Computed values

| Crystal | Case | Theory | Result |
|---|---|---|---|
| first intermediate in the aqueous cleavage of the Hf-N bond of HfF3-NHHf(OH)3 (a cluster model of the oxidised surface of a nitride of Hf) by HF2⁻ | 3 further explicit waters, etchant at 1 mol/L, a path on which the metal first binds the new group; at this point: with the bond whole and a new group other than water on the metal | B3LYP-D4/C-PCM | distance between the central Hf and the leaving N 2.325 Å; length of the new Hf-O bond 2.093 Å; angle between the newly bound group and the leaving group at the reaction center 91 ° |
| second transition state in the aqueous cleavage of the Hf-N bond of HfF3-NHHf(OH)3 (a cluster model of the oxidised surface of a nitride of Hf) by F⁻ | 3 further explicit waters, etchant at 1 mol/L, a path on which the metal first binds the new group; at this point: Hf-N breaks | B3LYP-D4/C-PCM | distance between the central Hf and the leaving N 3.446 Å; imaginary frequency magnitude 72 cm^-1 |
| transition state of the gas-phase ligand exchange Hf(N(CH3)2)3Cp + Si2H6 → HfH(N(CH3)2)2Cp + CH3N(CH3)SiH2SiH3 | on the singlet potential energy surface | ωB97X-D3(BJ) | r(Hf–N) for the bond being broken 2.14 Å; Mayer bond order of the breaking Hf–N bond 0.71; r(Si–H) for the bond being broken 1.49 Å; Mayer bond order of the breaking Si–H bond 0.77; length of the developing hafnium–hydrogen bond 2.33 Å; Mayer bond order (MBO) of the Hf–H bond being formed 0.17 |
| reactant complex of the gas-phase ligand exchange Hf(N(CH3)2)3Cp + Al(CH3)3 → Hf(N(CH3)2)2(CH3)Cp + Al(N(CH3)2)(CH3)2 | spin singlet | ωB97X-D3(BJ) | hafnium–nitrogen distance for the bond that the reaction cleaves 2.22 Å; Hf-N Mayer bond order (bond broken by the reaction) 0.58; aluminum–carbon distance for the bond that the reaction cleaves 1.99 Å; Al-C Mayer bond order (bond broken by the reaction) 1.01; hafnium–carbon distance for the bond that the reaction forms 3.58 Å; Mayer bond order of the Hf–C bond formed in the reaction 0.11 |
| the product complex of the gas-phase ligand exchange Hf(N(CH3)2)4 + SiH2Cl2 → Hf(N(CH3)2)3Cl + SiH2ClN(CH3)2 | singlet | ωB97X-D3(BJ) | hafnium–nitrogen distance for the bond that the reaction cleaves 2.42 Å; Hf-N Mayer bond order (bond broken by the reaction) 0.37; silicon–chlorine distance for the bond that the reaction cleaves 4.13 Å; Si-Cl Mayer bond order (bond broken by the reaction) 0.00; hafnium–chlorine distance for the bond that the reaction forms 2.39 Å; Mayer bond order of the Hf–Cl bond formed in the reaction 1.07 |
| gas-phase reaction Hf(CH3O)4 + N2H4 → Hf(NH2NH)(CH3O)3 + CH3OH | - | ωB97X-D3(BJ) | Hf-N bond length in the first product (bond formed by the reaction) 2.06 Å; Hf–N Mayer bond order in the first product (new bond) 1.16; Hirshfeld stockholder charge on the first product's hafnium atom 0.79 e; length of the new hydrogen–oxygen bond in the second reaction product 0.96 Å; MBO of the newly formed H–O bond in product 2 0.98 |